Relaxed structures from a DFT study of Mn on Si's site at the 90° Shockley partial in Si (Fd-3m)

They can include metastable forms and reference structures, such as a clean host or a free molecule. Learned potentials proposed many of the starting structures, and made any amorphous part.

The defect in the dipole's cell (MnSi575, net moment 3 μB), relaxed in r2SCAN:
576
Lattice="18.8433 -18.9121 -0.0004 21.0148 18.9121 -0.0003 0 0 15.3992" pbc="T T T"
Si 16.446 -12.998 0.043
Si 23.08 -12.992 0.043
Si 18.662 -12.208 0.037
Si 25.253 -12.159 0.036
Si 11.927 -9.855 0.03
Si 7.476 -6.656 0.05
Si 9.707 -5.788 0.045
Si 30.712 5.785 0.044
Si 32.942 6.655 0.046
Si 26.255 9.058 0.001
Si 28.495 9.856 0.031
Si 15.154 12.2 0.006
Si 21.754 12.211 0.035
Si 17.335 13.008 0.031
Si 23.969 12.999 0.046
Si 21.004 -16.153 0.098
Si 16.537 -15.359 0.082
Si 9.697 -3.371 0.066
Si 31.767 -2.861 0.111
Si 5.067 -2.748 0.106
Si 35.336 2.745 0.09
Si 8.648 2.899 0.127
Si 30.712 3.363 0.062
Si 4.337 3.567 0.1
Si 17.232 15.36 0.082
Si 23.87 15.358 0.087
Si 19.409 16.164 0.086
Si 37.887 -0.398 0.153
Si 2.478 0.402 0.187
Si 35.595 0.381 0.184
Si 4.737 -0.392 0.258
Si 31.291 -0.592 0.547
Si 9.093 0.621 0.531
Si 11.364 0.63 1.421
Si 29.043 -0.619 1.495
Si 15.749 -0.394 1.691
Si 24.635 0.413 1.748
Si 26.424 -3.595 1.821
Si 13.151 -3.473 1.822
Si 19.897 -3.543 1.832
Si 28.634 -2.905 1.803
Si 15.452 -2.741 1.819
Si 22.131 -2.737 1.827
Si 22.39 -0.386 1.781
Si 18.013 0.395 1.756
Si 18.287 2.745 1.815
Si 24.961 2.757 1.838
Si 11.777 2.913 1.782
Si 20.524 3.549 1.83
Si 13.992 3.599 1.8
Si 14.052 5.939 1.839
Si 15.292 -9.841 1.927
Si 21.943 -9.848 1.918
Si 28.52 -9.798 1.866
Si 17.523 -9.057 1.916
Si 24.139 -9.041 1.908
Si 30.738 -6.789 1.863
Si 17.557 -6.693 1.876
Si 24.16 -6.698 1.87
Si 13.086 -5.855 1.878
Si 19.79 -5.902 1.869
Si 26.365 -5.931 1.85
Si 27.257 3.503 1.856
Si 20.631 5.908 1.866
Si 27.331 5.877 1.895
Si 16.256 6.712 1.857
Si 22.864 6.7 1.879
Si 9.685 6.798 1.859
Si 16.276 9.059 1.891
Si 22.899 9.063 1.916
Si 11.903 9.808 1.865
Si 25.13 9.848 1.93
Si 18.476 9.856 1.91
Si 18.437 12.21 1.949
Si 17.683 -16.146 2.013
Si 19.883 -15.353 2.012
Si 13.087 -13.021 1.977
Si 19.78 -12.997 1.967
Si 15.314 -12.212 1.963
Si 21.978 -12.202 1.961
Si 10.814 -9.027 1.956
Si 10.828 -6.622 1.958
Si 32.914 -5.975 1.952
Si 6.32 -5.887 1.98
Si 32.854 -3.644 2.014
Si 6.247 -3.514 2.017
Si 34.984 -2.758 2.022
Si 8.468 -2.648 2.027
Si 31.951 2.658 2.024
Si 5.437 2.769 2.034
Si 34.173 3.519 2.009
Si 7.566 3.661 2.039
Si 7.506 5.992 1.967
Si 29.594 6.627 1.959
Si 29.61 9.032 1.957
Si 25.107 12.219 1.965
Si 20.635 13.005 1.961
Si 20.529 15.361 2.004
Si 22.727 16.152 2.016
Si 1.388 -0.401 2.092
Si 38.981 0.403 2.074
Si 34.605 -0.413 2.18
Si 5.809 0.422 2.204
Si 8.088 -0.31 2.389
Si 32.329 0.324 2.386
Si 12.378 -0.303 3.418
Si 28.041 0.316 3.478
Si 25.748 -0.396 3.624
Si 14.674 0.408 3.592
Si 29.648 -3.749 3.745
Si 25.421 -2.74 3.735
Si 12.027 -2.645 3.739
Si 19.078 -0.398 3.696
Si 21.328 0.411 3.711
Si 14.998 2.753 3.718
Si 17.221 3.543 3.742
Si 10.773 3.758 3.733
Si 18.637 -9.843 3.846
Si 25.224 -9.826 3.838
Si 27.421 -9.051 3.793
Si 14.168 -9.049 3.848
Si 20.851 -9.049 3.838
Si 14.198 -6.668 3.808
Si 20.883 -6.691 3.799
Si 27.424 -6.732 3.777
Si 29.642 -6.053 3.776
Si 16.452 -5.902 3.796
Si 23.097 -5.888 3.791
Si 16.552 -3.539 3.752
Si 23.2 -3.531 3.754
Si 18.812 -2.75 3.754
Si 28.395 2.662 3.759
Si 21.605 2.762 3.757
Si 23.864 3.553 3.767
Si 17.322 5.901 3.779
Si 23.968 5.915 3.804
Si 10.779 6.063 3.772
Si 12.998 6.74 3.771
Si 19.539 6.698 3.795
Si 26.221 6.686 3.822
Si 13.002 9.06 3.791
Si 19.571 9.056 3.83
Si 15.199 9.835 3.826
Si 21.786 9.85 3.844
Si 21.002 -16.153 3.945
Si 16.552 -15.35 3.934
Si 16.454 -12.99 3.894
Si 23.08 -12.993 3.892
Si 18.669 -12.203 3.887
Si 25.253 -12.159 3.886
Si 11.929 -9.85 3.881
Si 7.476 -6.655 3.901
Si 9.707 -5.788 3.896
Si 9.697 -3.371 3.916
Si 35.356 2.757 3.944
Si 30.727 3.384 3.915
Si 4.336 3.567 3.948
Si 30.717 5.798 3.896
Si 32.948 6.663 3.897
Si 26.253 9.064 3.855
Si 28.495 9.857 3.883
Si 15.171 12.168 3.868
Si 21.754 12.211 3.88
Si 17.344 13 3.882
Si 23.969 12.999 3.893
Si 17.246 15.352 3.932
Si 23.871 15.359 3.933
Si 19.421 16.161 3.939
Si 31.776 -2.886 3.954
Si 5.067 -2.748 3.952
Si 37.946 -0.394 4.023
Si 2.475 0.402 4.021
Si 8.646 2.897 3.977
Si 4.734 -0.392 4.098
Si 35.69 0.402 4.072
Si 31.33 -0.611 4.368
Si 9.09 0.619 4.382
Si 29.077 -0.614 5.32
Si 11.361 0.629 5.272
Si 15.747 -0.394 5.546
Si 28.65 -2.898 5.646
Si 22.425 -0.385 5.622
Si 18.01 0.398 5.616
Si 24.69 0.406 5.577
Si 11.775 2.911 5.633
Si 28.52 -9.798 5.715
Si 30.739 -6.787 5.71
Si 17.56 -6.691 5.726
Si 24.165 -6.693 5.719
Si 13.086 -5.854 5.729
Si 19.793 -5.899 5.719
Si 26.371 -5.923 5.697
Si 26.436 -3.585 5.664
Si 13.15 -3.473 5.674
Si 19.902 -3.54 5.682
Si 15.451 -2.74 5.671
Si 22.138 -2.734 5.676
Si 18.285 2.748 5.668
Si 24.975 2.753 5.682
Si 27.274 3.488 5.69
Si 13.99 3.599 5.652
Si 20.521 3.551 5.686
Si 14.052 5.938 5.693
Si 20.629 5.91 5.719
Si 27.339 5.867 5.738
Si 16.259 6.704 5.711
Si 22.862 6.702 5.733
Si 9.684 6.798 5.709
Si 16.282 9.047 5.747
Si 11.903 9.81 5.714
Si 13.093 -13.017 5.827
Si 19.786 -12.993 5.818
Si 15.319 -12.209 5.814
Si 21.983 -12.198 5.812
Si 15.295 -9.838 5.778
Si 21.947 -9.843 5.768
Si 17.526 -9.054 5.767
Si 10.815 -9.026 5.808
Si 24.142 -9.037 5.758
Si 10.828 -6.62 5.809
Si 32.921 -5.987 5.798
Si 6.317 -5.884 5.83
Si 7.505 5.992 5.817
Si 29.598 6.628 5.812
Si 29.61 9.033 5.81
Si 22.897 9.065 5.768
Si 18.48 9.85 5.76
Si 25.128 9.851 5.783
Si 18.447 12.202 5.798
Si 25.105 12.221 5.816
Si 20.643 13 5.812
Si 17.696 -16.141 5.865
Si 19.892 -15.348 5.864
Si 32.867 -3.658 5.855
Si 6.244 -3.512 5.867
Si 34.995 -2.763 5.866
Si 8.465 -2.648 5.877
Si 1.423 -0.399 5.945
Si 39.039 0.413 5.93
Si 31.963 2.657 5.869
Si 5.434 2.768 5.884
Si 34.183 3.523 5.859
Si 7.564 3.66 5.889
Si 20.542 15.356 5.853
Si 22.737 16.152 5.866
Si 34.636 -0.415 6.022
Si 5.797 0.421 6.053
Si 8.081 -0.31 6.238
Si 32.36 0.32 6.201
Si 12.374 -0.303 7.269
Si 28.081 0.325 7.328
Si 14.668 0.407 7.443
Si 19.098 -0.398 7.546
Si 25.784 -0.394 7.474
Si 27.423 -9.048 7.642
Si 20.888 -6.688 7.648
Si 27.428 -6.728 7.624
Si 29.646 -6.048 7.624
Si 16.454 -5.901 7.646
Si 23.103 -5.883 7.64
Si 29.66 -3.744 7.589
Si 16.555 -3.537 7.602
Si 23.209 -3.527 7.602
Si 18.818 -2.748 7.603
Si 25.432 -2.735 7.581
Si 12.025 -2.646 7.59
Si 21.363 0.407 7.559
Si 28.408 2.667 7.605
Si 14.997 2.751 7.569
Si 21.614 2.76 7.606
Si 17.219 3.542 7.596
Si 23.877 3.544 7.615
Si 10.772 3.76 7.583
Si 17.322 5.9 7.634
Si 10.778 6.066 7.623
Si 12.996 6.747 7.623
Si 19.538 6.7 7.647
Si 12.999 9.07 7.644
Si 16.459 -12.988 7.744
Si 23.081 -12.991 7.744
Si 18.673 -12.2 7.738
Si 25.254 -12.157 7.736
Si 11.931 -9.851 7.731
Si 18.64 -9.84 7.697
Si 25.226 -9.823 7.687
Si 14.17 -9.049 7.698
Si 20.855 -9.046 7.688
Si 7.474 -6.653 7.749
Si 14.199 -6.667 7.658
Si 9.705 -5.787 7.745
Si 30.723 5.79 7.746
Si 23.973 5.909 7.653
Si 26.227 6.675 7.668
Si 32.951 6.661 7.747
Si 19.571 9.058 7.684
Si 26.255 9.058 7.703
Si 15.2 9.834 7.678
Si 21.785 9.852 7.697
Si 28.493 9.861 7.731
Si 15.176 12.167 7.717
Si 21.754 12.212 7.735
Si 17.351 12.993 7.727
Si 23.968 13.001 7.747
Si 21.004 -16.152 7.799
Si 16.559 -15.347 7.784
Si 9.695 -3.37 7.767
Si 31.795 -2.897 7.789
Si 5.067 -2.747 7.806
Si 35.367 2.755 7.792
Si 8.645 2.899 7.827
Si 30.741 3.371 7.768
Si 4.337 3.568 7.8
Si 17.261 15.342 7.772
Si 23.87 15.36 7.788
Si 19.433 16.158 7.784
Si 37.983 -0.394 7.856
Si 2.477 0.403 7.888
Si 35.746 0.406 7.893
Si 4.735 -0.391 7.958
Si 31.402 -0.615 8.191
Si 9.086 0.62 8.231
Si 11.357 0.629 9.122
Si 29.155 -0.613 9.165
Si 15.747 -0.395 9.391
Si 24.738 0.396 9.442
Si 26.378 -5.917 9.545
Si 26.446 -3.579 9.508
Si 13.15 -3.473 9.523
Si 19.908 -3.539 9.531
Si 28.661 -2.883 9.49
Si 15.451 -2.74 9.519
Si 22.148 -2.734 9.526
Si 22.454 -0.387 9.48
Si 18.011 0.396 9.457
Si 18.287 2.746 9.516
Si 24.987 2.748 9.535
Si 11.774 2.911 9.482
Si 27.284 3.479 9.542
Si 13.989 3.599 9.501
Si 20.524 3.55 9.532
Si 14.051 5.938 9.541
Si 15.293 -9.844 9.627
Si 21.949 -9.842 9.618
Si 28.521 -9.791 9.566
Si 17.525 -9.057 9.616
Si 24.145 -9.033 9.608
Si 30.737 -6.764 9.568
Si 17.561 -6.692 9.576
Si 24.171 -6.689 9.569
Si 32.927 -5.987 9.647
Si 13.086 -5.854 9.578
Si 19.795 -5.899 9.569
Si 20.631 5.91 9.568
Si 27.342 5.861 9.589
Si 16.257 6.708 9.564
Si 22.864 6.7 9.58
Si 9.686 6.804 9.56
Si 16.279 9.054 9.603
Si 22.898 9.064 9.617
Si 11.901 9.826 9.569
Si 25.13 9.849 9.631
Si 18.477 9.854 9.613
Si 17.69 -16.145 9.72
Si 19.888 -15.35 9.717
Si 13.089 -13.032 9.675
Si 19.784 -12.994 9.67
Si 15.315 -12.217 9.663
Si 21.983 -12.197 9.663
Si 10.815 -9.026 9.656
Si 10.828 -6.62 9.658
Si 6.318 -5.885 9.681
Si 32.877 -3.657 9.698
Si 6.244 -3.513 9.719
Si 35.015 -2.777 9.7
Si 8.465 -2.648 9.728
Si 31.969 2.599 9.717
Si 5.437 2.77 9.736
Si 34.179 3.501 9.708
Si 7.566 3.663 9.74
Si 7.507 5.996 9.667
Si 29.597 6.634 9.653
Si 29.61 9.037 9.655
Si 18.442 12.207 9.654
Si 25.106 12.22 9.666
Si 20.639 13.003 9.665
Si 20.535 15.359 9.71
Si 22.731 16.153 9.721
Si 1.405 -0.399 9.809
Si 34.726 -0.424 9.828
Si 39.008 0.406 9.802
Si 5.803 0.423 9.908
Si 32.486 0.243 10.029
Si 8.084 -0.31 10.091
Si 12.375 -0.303 11.117
Si 28.194 0.3 11.234
Si 25.847 -0.42 11.341
Si 14.67 0.407 11.29
Si 16.555 -3.539 11.45
Si 25.448 -2.752 11.439
Si 18.817 -2.75 11.45
Si 12.026 -2.646 11.439
Si 19.09 -0.399 11.387
Si 21.349 0.408 11.393
Si 14.998 2.751 11.417
Si 17.22 3.542 11.443
Si 10.772 3.76 11.433
Si 18.636 -9.845 11.547
Si 25.235 -9.81 11.537
Si 14.169 -9.05 11.547
Si 20.852 -9.049 11.538
Si 27.434 -9.024 11.492
Si 14.199 -6.668 11.507
Si 20.888 -6.689 11.498
Si 27.445 -6.696 11.476
Si 29.662 -5.981 11.48
Si 16.454 -5.902 11.495
Si 23.105 -5.886 11.49
Si 29.688 -3.649 11.455
Si 23.215 -3.528 11.453
Si 28.423 2.665 11.461
Si 21.613 2.76 11.452
Si 23.875 3.547 11.459
Si 17.323 5.899 11.483
Si 23.973 5.91 11.5
Si 10.779 6.066 11.472
Si 12.997 6.745 11.47
Si 19.539 6.7 11.496
Si 26.226 6.677 11.514
Si 13 9.067 11.49
Si 19.571 9.058 11.534
Si 15.195 9.845 11.533
Si 21.786 9.851 11.546
Si 21.006 -16.15 11.65
Si 16.545 -15.358 11.637
Si 16.449 -12.997 11.595
Si 23.086 -12.986 11.594
Si 18.666 -12.206 11.588
Si 25.26 -12.148 11.586
Si 11.932 -9.851 11.579
Si 7.475 -6.655 11.6
Si 9.706 -5.787 11.595
Si 9.696 -3.371 11.616
Si 31.83 -2.749 11.572
Si 35.348 2.74 11.648
Si 30.739 3.39 11.592
Si 30.722 5.803 11.583
Si 32.95 6.661 11.593
Si 26.256 9.058 11.551
Si 28.495 9.857 11.581
Si 15.165 12.182 11.578
Si 21.753 12.211 11.585
Si 17.343 13.001 11.585
Si 23.969 12.999 11.596
Si 17.242 15.35 11.635
Si 23.87 15.359 11.639
Si 19.418 16.16 11.643
Si 5.066 -2.747 11.656
Si 37.935 -0.397 11.74
Si 2.477 0.404 11.74
Si 8.646 2.899 11.677
Si 4.34 3.572 11.65
Mn 30.955 -0.461 11.806
Si 4.735 -0.391 11.808
Si 35.668 0.381 11.795
Si 9.09 0.62 12.081
Si 11.361 0.63 12.971
Si 15.748 -0.395 13.239
Si 29.033 -0.572 13.285
Si 22.432 -0.388 13.307
Si 18.011 0.396 13.304
Si 24.705 0.399 13.26
Si 11.776 2.912 13.332
Si 28.521 -9.79 13.414
Si 30.732 -6.77 13.405
Si 17.557 -6.697 13.425
Si 24.163 -6.696 13.421
Si 13.086 -5.855 13.427
Si 19.791 -5.903 13.417
Si 26.369 -5.928 13.403
Si 26.438 -3.595 13.379
Si 13.15 -3.474 13.372
Si 19.903 -3.543 13.378
Si 28.642 -2.874 13.382
Si 15.451 -2.741 13.368
Si 22.142 -2.737 13.371
Si 18.287 2.746 13.364
Si 24.98 2.748 13.378
Si 20.524 3.55 13.379
Si 27.277 3.485 13.388
Si 13.991 3.599 13.35
Si 14.052 5.938 13.39
Si 20.631 5.909 13.416
Si 27.339 5.864 13.435
Si 16.257 6.708 13.412
Si 22.864 6.7 13.428
Si 9.685 6.804 13.408
Si 11.902 9.822 13.409
Si 13.07 -13.046 13.525
Si 19.782 -12.996 13.518
Si 15.301 -12.228 13.513
Si 21.98 -12.2 13.512
Si 15.286 -9.852 13.477
Si 21.945 -9.846 13.467
Si 17.519 -9.063 13.466
Si 10.815 -9.028 13.505
Si 24.141 -9.039 13.458
Si 10.828 -6.622 13.507
Si 6.319 -5.886 13.53
Si 32.894 -5.928 13.484
Si 32.825 -3.573 13.533
Si 31.902 2.611 13.549
Si 7.508 5.995 13.516
Si 29.599 6.624 13.505
Si 29.611 9.03 13.506
Si 16.279 9.054 13.45
Si 22.898 9.064 13.466
Si 25.13 9.849 13.48
Si 18.477 9.855 13.463
Si 18.44 12.209 13.505
Si 25.106 12.219 13.515
Si 20.638 13.003 13.515
Si 17.688 -16.146 13.568
Si 19.886 -15.351 13.565
Si 6.245 -3.513 13.568
Si 34.978 -2.752 13.562
Si 8.466 -2.648 13.577
Si 5.438 2.77 13.585
Si 34.143 3.481 13.555
Si 7.566 3.663 13.589
Si 20.532 15.358 13.56
Si 22.729 16.152 13.57
Si 1.405 -0.4 13.658
Si 34.467 -0.433 13.68
Si 39.009 0.406 13.652
Si 32.073 0.221 13.834
Si 5.804 0.423 13.757
Si 8.086 -0.31 13.94
Si 12.377 -0.304 14.966
Si 14.672 0.407 15.139
Si 27.928 0.353 15.123
Si 19.09 -0.399 15.234
Si 25.683 -0.4 15.212
Si 21.349 0.407 15.24
Si 27.421 -9.05 15.344
Si 20.88 -6.694 15.348
Si 27.425 -6.732 15.33
Si 29.643 -6.054 15.33
Si 16.452 -5.903 15.344
Si 23.094 -5.891 15.341
Si 29.65 -3.752 15.308
Si 16.554 -3.539 15.299
Si 23.194 -3.536 15.305
Si 18.816 -2.751 15.299
Si 25.414 -2.75 15.29
Si 12.027 -2.646 15.288
Si 28.37 2.68 15.33
Si 14.998 2.751 15.267
Si 21.611 2.759 15.3
Si 17.221 3.541 15.292
Si 23.873 3.547 15.307
Si 10.774 3.761 15.282
Si 17.324 5.898 15.331
Si 23.972 5.91 15.348
Si 10.779 6.067 15.32
Si 12.998 6.747 15.318
Si 19.539 6.699 15.345
Si 12.999 9.069 15.336
Si 18.633 -9.847 15.396
Si 25.224 -9.825 15.388
Si 14.166 -9.053 15.397
Si 20.848 -9.053 15.387
Si 14.198 -6.67 15.356
Si 26.226 6.678 15.364
Si 19.571 9.058 15.382
Si 15.19 9.858 15.369
Si 21.786 9.851 15.395
